Calculated properties

- antipolar orthorhombic (Pbca) Hf0.5Zr0.5O2 with La on 9.38% of the cation sites and P on 9.38% of the cation sites, stress-free, one quasi-random Hf13Zr13La3P3O64 cell: r2SCAN+rVV10 (remark: not checked against measurements) pseudocubic short-axis length 5.106 Å, intermediate edge length of the pseudocubic cell 5.121 Å, largest of the three pseudocubic cell lengths 5.314 Å
- titanium-doped HfO₂, antipolar orthorhombic phase (Pbca), dopant concentration 12.5% of cation sites, ε_xx = ε_yy = +2% referred to the polar phase's (111) plane, this phase's own lowest-energy orientation, one SQS realization, Hf₂₈Ti₄O₆₄: r2SCAN+rVV10 (remark: not checked against measurements) pseudocubic short-axis length 5.001 Å, intermediate edge length of the pseudocubic cell 5.057 Å, largest of the three pseudocubic cell lengths 5.240 Å
- m-ZrO₂ (space group P21/c) with substitutional La at 6.25% and Sc at 6.25% of cation sites plus charge-compensating vacancies at 3.12% of O sites, zero stress, one Zr₂₈La₂Sc₂O₆₂ special quasirandom structure (SQS): DFT-LDA (remark: not checked against measurements) pseudocubic short-axis length 5.121 Å, intermediate edge length of the pseudocubic cell 5.183 Å, largest of the three pseudocubic cell lengths 5.249 Å
- tetragonal (P42/nmc) Hf0.75Zr0.25O2 with La on 6.25% of the cation sites and compensating vacancies on 1.56% of the O sites, stress-free, one quasi-random Hf23Zr7La2O63 cell: r2SCAN+rVV10 (remark: not checked against measurements; the tetragonal cell is distorted, and is tetragonal only on average) pseudocubic short-axis length 5.108 Å, intermediate edge length of the pseudocubic cell 5.109 Å, largest of the three pseudocubic cell lengths 5.193 Å
- La,P co-doped antipolar orthorhombic Pbca HfO₂ with 9.38% La and 9.38% P on the cation sites, zero stress, one Hf₂₆La₃P₃O₆₄ special quasirandom structure (SQS): DFT-LDA (remark: not checked against measurements) pseudocubic short-axis length 4.985 Å, intermediate edge length of the pseudocubic cell 5.019 Å, largest of the three pseudocubic cell lengths 5.256 Å
- magnesium-doped Hf₀.₅Zr₀.₅O₂, antipolar orthorhombic phase (Pbca), 3.12% of cation sites doped, 1.56% of oxygen sites vacant as compensation, ε_xx = ε_yy = +3% referred to the polar phase's (001) plane, this phase's own lowest-energy orientation, one SQS realization, Zr₁₆Hf₁₅MgO₆₃: r²SCAN (remark: not checked against measurements) pseudocubic short-axis length 4.913 Å, intermediate edge length of the pseudocubic cell 5.201 Å, largest of the three pseudocubic cell lengths 5.416 Å
- Zn-W co-doped m-ZrO₂ (P21/c), 6.25 cat% Zn and 6.25 cat% W, zero stress, one Zr₂₈Zn₂W₂O₆₄ special quasirandom structure (SQS): HSE (remark: not checked against measurements) pseudocubic short-axis length 5.134 Å, intermediate edge length of the pseudocubic cell 5.174 Å, largest of the three pseudocubic cell lengths 5.314 Å
- nonpolar orthorhombic Pbcn polymorph of Hf₀.₅Zr₀.₅O₂ at cation fractions of 3.12% Ba and 3.12% W, zero stress, one Hf₁₅Zr₁₅BaWO₆₄ special quasirandom structure (SQS): GGA-PBEsol (remark: not checked against measurements) pseudocubic short-axis length 4.985 Å, intermediate edge length of the pseudocubic cell 5.187 Å, largest of the three pseudocubic cell lengths 5.649 Å
- antipolar orthorhombic (Pbca) ZrO2 with La on 6.25% of the cation sites and Nb on 6.25% of the cation sites, clamped to the polar phase's (001) plane at -2% biaxial strain, in its own lowest orientation, one quasi-random Zr28La2Nb2O64 cell: GGA-PBEsol (remark: not checked against measurements) pseudocubic short-axis length 4.985 Å, intermediate edge length of the pseudocubic cell 5.172 Å, largest of the three pseudocubic cell lengths 5.270 Å
- La+Mo co-substituted ZrO₂ with the tetragonal P42/nmc structure (cation-site fractions: 12.5% La, 6.25% Mo), zero stress, one Zr₂₆La₄Mo₂O₆₄ special quasirandom structure (SQS): r2SCAN+rVV10 (remark: not checked against measurements; the tetragonal cell is distorted, and is tetragonal only on average) pseudocubic short-axis length 5.154 Å, intermediate edge length of the pseudocubic cell 5.170 Å, largest of the three pseudocubic cell lengths 5.300 Å
- polar Pca2₁ HfO₂ containing Sc on 6.25% of cation sites together with compensating O-site vacancies on 1.56% of O sites, ε_xx = ε_yy = +3% referred to the polar phase's (111) plane, this phase's own lowest-energy orientation, one SQS realization, Hf₃₀Sc₂O₆₃: GGA-PBEsol (remark: not checked against measurements) pseudocubic short-axis length 5.078 Å, intermediate edge length of the pseudocubic cell 5.102 Å, largest of the three pseudocubic cell lengths 5.288 Å
- antipolar orthorhombic (Pbca) ZrO2 with La on 6.25% of the cation sites and compensating vacancies on 1.56% of the O sites, clamped to the polar phase's (001) plane at +3% biaxial strain, in its own lowest orientation, one quasi-random Zr30La2O63 cell: r2SCAN+rVV10 (remark: not checked against measurements) pseudocubic short-axis length 4.940 Å, intermediate edge length of the pseudocubic cell 5.239 Å, largest of the three pseudocubic cell lengths 5.459 Å
- antipolar orthorhombic (Pbca) HfO2 with In on 6.25% of the cation sites and compensating vacancies on 1.56% of the O sites, clamped to the polar phase's (111) plane at -2% biaxial strain, in its own lowest orientation, one quasi-random Hf30In2O63 cell: DFT-LDA (remark: not checked against measurements) pseudocubic short-axis length 4.928 Å, intermediate edge length of the pseudocubic cell 4.967 Å, largest of the three pseudocubic cell lengths 5.146 Å
- polar orthorhombic (Pca21) HfO2 with Ce on 12.5% of the cation sites, clamped to the polar phase's (001) plane at +2% biaxial strain, in its own lowest orientation, one quasi-random Hf28Ce4O64 cell: GGA-PBEsol (remark: not checked against measurements) pseudocubic short-axis length 5.010 Å, intermediate edge length of the pseudocubic cell 5.173 Å, largest of the three pseudocubic cell lengths 5.371 Å
- gallium-doped ZrO₂, antipolar orthorhombic phase (Pbca), 12.5% of cation sites doped, 3.12% of oxygen sites vacant as compensation, ε_xx = ε_yy = -2% referred to the polar phase's (111) plane, this phase's own lowest-energy orientation, one SQS realization, Zr₂₈Ga₄O₆₂: r²SCAN (remark: not checked against measurements) pseudocubic short-axis length 5.009 Å, intermediate edge length of the pseudocubic cell 5.055 Å, largest of the three pseudocubic cell lengths 5.217 Å
- tetragonal (P42/nmc) ZrO2 with Ba on 3.12% of the cation sites and Mo on 3.12% of the cation sites, stress-free, one quasi-random Zr30BaMoO64 cell: HSE (remark: not checked against measurements) pseudocubic short-axis length 5.103 Å, intermediate edge length of the pseudocubic cell 5.112 Å, largest of the three pseudocubic cell lengths 5.254 Å